According to r2SCAN, the O-site F dopant in low-density a-InGaZnO₄ (5.24 g/cc) (remark: a learned potential made the glass; not checked against measurements) has a standard deviation over sites of the reaction energy of filling the O vacancy (from ½F2, charge 0 when empty and +1 when filled, Fermi level at the conduction band minimum) of 0.38 eV and a standard deviation over sites of the reaction energy of filling the O vacancy (from ½F2, charge +2 when empty and +1 when filled, Fermi level at the conduction band minimum) of 0.57 eV.
According to DD-PBE0, one Cl atom replacing one O atom in amorphous In-Ga oxide (In:Ga atomic ratio 1:1) (remark: a learned potential made the glass; not checked against measurements; the sites that gave a value needn't be typical) has a standard deviation over sites of the reaction energy of filling the O vacancy (from ½Cl2, charge 0 when empty and +1 when filled, Fermi level at the conduction band minimum) of 0.56 eV.
At the HISS level, a substitutional chlorine impurity (Cl_O) in amorphous In-Ga-Zn-O of composition In:Ga:Zn = 2:1:1 (remark: a learned potential made the glass; not checked against measurements) shows a standard deviation over sites of the reaction energy of filling the O vacancy (from ½Cl2, charge 0 when empty and +1 when filled, Fermi level at the conduction band minimum) of 0.51 eV and a standard deviation over sites of the reaction energy of filling the O vacancy (from ½Cl2, charge +2 when empty and +1 when filled, Fermi level at the conduction band minimum) of 0.74 eV.
At the r2SCAN level, a substitutional fluorine impurity (F_O) in amorphous In-Ga-Zn-O of composition In:Ga:Zn = 5:1:6 (remark: a learned potential made the glass; not checked against measurements; the sites that gave a value needn't be typical) shows a standard deviation over sites of the reaction energy of filling the O vacancy (from ½F2, charge +2 when empty and +1 when filled, Fermi level at the conduction band minimum) of 0.41 eV.
According to HISS, one F atom replacing one O atom in amorphous In-Zn oxide (In:Zn atomic ratio 2:1) (remark: a learned potential made the glass; not checked against measurements) has a standard deviation over sites of the reaction energy of filling the O vacancy (from ½F2, charge +2 when empty and +1 when filled, Fermi level at the conduction band minimum) of 0.64 eV.
At the HISS level, N on O's site in amorphous In-Zn oxide (In:Zn = 1:3) (remark: a learned potential made the glass; not checked against measurements, and a related check on crystals missed; the sites that gave a value needn't be typical) shows a standard deviation over sites of the reaction energy of filling the O vacancy (from ½N2, charge 0 when empty and -1 when filled, Fermi level at the conduction band minimum) of 0.57 eV and a standard deviation over sites of the reaction energy of filling the O vacancy (from ½N2, charge +2 when empty and -1 when filled, Fermi level at the conduction band minimum) of 0.80 eV.
At the DD-PBE0 level, Cl on O's site in amorphous In-Ga oxide (In:Ga = 3:1) (remark: a learned potential made the glass; not checked against measurements) shows a standard deviation over sites of the reaction energy of filling the O vacancy (from ½Cl2, charge +2 when empty and +1 when filled, Fermi level at the conduction band minimum) of 0.48 eV.